First-principles data

Tl2CdGeSe4 in I-42m, neutral Ge-on-Se antisite, 32-atom cell, from the pure elements | PBEsol | formation enthalpy: 2.33 eV
Rb2GeAs2 in Ibam, neutral Rb vacancy, 30-atom cell | r2SCAN | mean outward displacement of first-shell atoms from the defect site: -0.054 Å | maximum host-atom displacement: 0.348 Å
MnCu4Sn in Cm, neutral Sn vacancy, vs. pure elements, 36 atoms/cell | PBEsol | formation enthalpy: 2.60 eV
Ba2Bi2S5 in C2/m, (100) surface, 11.8 Å film | HSE06 | E_vac − E_CBM: 2.19 eV
LiYB4H16 in P-42m, neutral H vacancy (site 1 of 3), 44 atoms/cell | HLE16 | calculated maximum gap around the Fermi energy: 2.866 eV | calculated electronic gap between occupied and empty levels: 2.756 eV
CdZn3S2Te2 in P3m1, (11-20) surface, 10.3 Å film | HSE06 | E_vac − E_VBM: 5.84 eV
CsRbV2N4 in F-43m | HSE06 | lattice parameter a: 8.241 Å | theoretical density: 4.466 g/cm3 | avg. NN distance r_NN: 2.192 Å | mean V–neighbor distance (4 nearest neighbors): 1.784 Å
Ca2Ir4ZnGe3 in P-4m2, neutral Ca vacancy, 30-atom cell, from the pure elements | PBEsol | formation enthalpy: 3.80 eV
MgZrO3 (11-20) surface in R-3, d_slab = 10.7 Å | PBEsol | E_vac − E_CBM: 2.87 eV
ScRuCoP2 in I-4m2, (100) surface, 7.6 Å film | r2SCAN+rVV10 | calculated bandgap energy: 0.00 eV
ScTl5S4 in C2/m, ultrathin sheet, layer count 2 | HSE06 (remark: doubtful: the cells may differ in a second way, such as a distortion that only some of them made, so their differences needn't come from the stated change) | reciprocal of the direction-averaged inverse hole effective mass: 0.344 m₀
Mg3V2O8 (0001) surface in R-3m, d_slab = 9.1 Å | LDA+U | E_vac − E_VBM: 7.25 eV
NbCrTe5 (010) surface in P2_1/m, d_slab = 7.6 Å | HSE06 | DOS within ~0.2 eV of E_F: 0.174 states/eV per atom | electron spin polarization in an energy window around E_F: -4.14 % | largest local spin magnetic moment μ_spin: 3.361 μB
In2F3 in C2/m | PET-OMAD-S (machine-learned potential) | V/N: 17.9 Å³ per atom
BaCuGa3 in I4mm | HSE06 | DOS within ~0.4 eV of E_F: 0.359 states/eV per atom
W2IrPt in P4/mmm | r2SCAN | V/N: 15.1 Å³ per atom
Ca2VO3 in Immm | HSE06 | lattice parameter a: 3.267 Å | length of lattice vector b: 4.636 Å | unit-cell parameter c: 9.765 Å
Nb2ZnAl3 in P6_3/mmc, substitutional Ni on the Zn site, 1 out of 6 | PET-OMat-S (machine-learned potential) | energy of substitution: -1.37 eV
ZrS in P4/nmm, (100) surface, 12.5 Å film | HSE06 | DOS within ~0.2 eV of E_F: 0.383 states/eV per atom
Ta15Ru in Pm-3m | HSE03 | DOS within ~0.4 eV of E_F: 1.037 states/eV per atom
La2GeI2, Br substituting for I in a sheet, 1 in 14 | HSE06 (remark: doubtful: it includes the strain energy of another functional's geometry) | energy of substitution: -0.53 eV
La6Co2Ni in P-31m | mBEEF | DOS within ~0.2 eV of E_F: 0.982 states/eV per atom
Ca3MgN in Pm-3m, substitutional C on the N site, 1 out of 7 | HISS | DOS within ~0.4 eV of E_F: 0.498 states/eV per atom
TiRhAl5 in P4/mmm | PBEsol+DMFT | highest long-lived on-site d-electron moment in the paramagnetic (PM) phase: 0.162 μB | largest unscreened (instantaneous) d-shell local moment: 1.653 μB